{"formula": "Al1 Ni1", "sg": "Pm-3m, #221", "case": "vacancy-assisted W migration, on Ni's site, paired with a vacancy of Ni, rich limits set by the pure elements or spontaneous vacancies, ignoring other compounds", "xc": "r2SCAN", "remark": "this method missed its lab check; an upper bound; diffusion in real samples may be far faster", "Ea for diffusion, equilibrium cv, Ni-rich [eV]": 3.73, "Ea for diffusion, equilibrium cv, Al-rich [eV]": 2.68}